[r²SCAN] TlAl(SO4)2 (01-12) in P-3m1, #164, outermost layer O, subsurface O, S, 2 O, O, TlAl, O and S: position of filled surface states above the valence band edge = 0.42 eV, scalar surface stress ½ Tr f (positive if tensile) = 0.2 N/m
[r2SCAN with HSE06 band edges] Mg3ZnS4 in P-43m, interstitial H: (1+/1-) CTL above the VBM = 2.46 eV, (1+/1-) CTL below the CBM = 1.64 eV
[r²SCAN] CsBF4 in Pnma, self-trapped electron (remark: no self-trapped carrier was found): energy gain upon self-trapping = 0.00 eV
[HSE] CdGeP2 chalcopyrite, native Ge interstitial (remark: further charges may be stable): (2+/0) CTL above the VBM = 0.84 eV, (2+/0) CTL below the CBM = 0.83 eV